DFT results

Within HSEsol, Li incorporated on the Mg sublattice adjacent to Li incorporated on the Mg sublattice in rock-salt magnesium monoxide (ground-state configuration in each charge state) (remark: the pair may not be bound; not checked against measurements) is found to have a (-2/-1) defect level above the top of the valence band of 0.98 eV, a rate of change with pressure of E$_T$ − E$_V$ for the (-1/-2) level of 11 meV/GPa and a pressure coefficient of the depth of the (-1/-2) charge transition level below the conduction band edge of 53 meV/GPa.